compound, system, method, remark, adsorption energy ΔE_ads of the unreacted species (more negative = more strongly bound) [eV], reaction energy from separated reactants to product at the most favorable site found [eV]
a-SiO₂ slab carrying 1.4 free OH per nm² of surface, "etch step (*O)3Si(OH) + H2O(g) → (*O)2Si(OH)2 + *OH (H2O breaking the Si-O back bond, with a neighbouring group of the surface as the proton's relay), initial d(Si-O) = 1.62, 1.64, 1.64, 1.66 Å at the reacting Si, 1.64 Å bond broken, cell area 1.45 nm²", r²SCAN+rVV10, "not checked against measurements; one patch of a glass that a learned potential made; one site of one small amorphous model; the surface is metastable, as it has a lower form", -1.10, -2.00